DFT results

* (Mg, Ge)-codoped w-GaN with Mg on 25% and Ge on 25% of cation sites, no applied stress, one SQS realization with cell contents Ga<sub>24</sub>Mg<sub>12</sub>Ge<sub>12</sub>N<sub>48</sub>, uniformly poled (one domain): DFT (r2SCAN) (remark: not checked against measurements) piezoelectric stress coefficient e<sub>33</sub> 0.89 C/m2, piezoelectric stress coefficient e<sub>31</sub> -0.41 C/m2, piezoelectric stress coefficient e<sub>15</sub> -0.27 C/m2, clamped-film piezoelectric coefficient e<sub>31</sub>,f -0.65 C/m2
* (Mg, W)-codoped w-GaN with Mg on 6.25% and W on 2.08% of cation sites, no applied stress, one SQS realization with cell contents Ga<sub>44</sub>Mg<sub>3</sub>WN<sub>48</sub>, uniformly poled (one domain): DFT (LDA) (remark: not checked against measurements) piezoelectric stress coefficient e<sub>33</sub> 0.91 C/m2, piezoelectric stress coefficient e<sub>31</sub> -0.48 C/m2, piezoelectric stress coefficient e<sub>15</sub> -0.31 C/m2, clamped-film piezoelectric coefficient e<sub>31</sub>,f -0.73 C/m2
* wurtzite AlN with 16.7% Lu on the cation sublattice, (0001)-oriented film at +2% biaxial strain, single Al<sub>40</sub>Lu<sub>8</sub>N<sub>48</sub> special quasirandom structure, monodomain: DFT-PBEsol (remark: not checked against measurements) piezoelectric stress coefficient e<sub>33</sub> 2.47 C/m2, piezoelectric stress coefficient e<sub>31</sub> -0.66 C/m2, piezoelectric stress coefficient e<sub>15</sub> -0.20 C/m2, clamped-film piezoelectric coefficient e<sub>31</sub>,f -1.95 C/m2
* polar orthorhombic (Pca21) HfO2 with Zr on 25% of the cation sites, with the dopants filling adjacent cation planes in turn, normal to the polar phase's c axis, stress-free, Hf24Zr8O64 cell, single domain, axis 1 the long one and 3 along the polarization as counted from fluorite: DFT (LDA) (remark: not checked against measurements) piezoelectric stress coefficient e<sub>33</sub> -1.53 C/m2, piezoelectric stress coefficient e<sub>31</sub> -1.25 C/m2, piezoelectric stress coefficient e<sub>32</sub> -1.43 C/m2, piezoelectric stress coefficient e<sub>15</sub> -0.17 C/m2, piezoelectric stress coefficient e<sub>24</sub> 0.73 C/m2
* w-AlN with 6.25% Si and 2.08% compensating vacancies on the cation sublattice, (0001)-oriented film at 0% biaxial strain, single Al<sub>44</sub>Si<sub>3</sub>N<sub>48</sub> special quasirandom structure, monodomain: DFT (LDA) (remark: not checked against measurements) piezoelectric stress coefficient e<sub>33</sub> 1.66 C/m2, piezoelectric stress coefficient e<sub>31</sub> -0.65 C/m2, piezoelectric stress coefficient e<sub>15</sub> -0.37 C/m2, clamped-film piezoelectric coefficient e<sub>31</sub>,f -1.15 C/m2
* wurtzite Ga0.75Sc0.25N with Al on 16.7% of the cation sites, stress-free, one quasi-random Ga28Sc12Al8N48 cell, single domain: r²SCAN+rVV10 (remark: not checked against measurements) piezoelectric stress coefficient e<sub>33</sub> 1.67 C/m2, piezoelectric stress coefficient e<sub>31</sub> -0.56 C/m2, piezoelectric stress coefficient e<sub>15</sub> -0.28 C/m2, clamped-film piezoelectric coefficient e<sub>31</sub>,f -1.33 C/m2
* wurtzite AlN with 8.33% Ga on the cation sublattice, no applied stress, one SQS realization with cell contents Al<sub>44</sub>Ga<sub>4</sub>N<sub>48</sub>, uniformly poled (one domain): DFT (LDA) (remark: not checked against measurements) piezoelectric stress coefficient e<sub>33</sub> 1.54 C/m2, piezoelectric stress coefficient e<sub>31</sub> -0.64 C/m2, piezoelectric stress coefficient e<sub>15</sub> -0.37 C/m2, clamped-film piezoelectric coefficient e<sub>31</sub>,f -1.10 C/m2
* (Be, Sn)-codoped w-GaN with Be on 25% and Sn on 25% of cation sites, no applied stress, one SQS realization with cell contents Ga<sub>24</sub>Be<sub>12</sub>Sn<sub>12</sub>N<sub>48</sub>, uniformly poled (one domain): DFT-PBEsol (remark: not checked against measurements) piezoelectric stress coefficient e<sub>33</sub> 1.06 C/m2, piezoelectric stress coefficient e<sub>31</sub> -0.48 C/m2, piezoelectric stress coefficient e<sub>15</sub> -0.24 C/m2, clamped-film piezoelectric coefficient e<sub>31</sub>,f -0.79 C/m2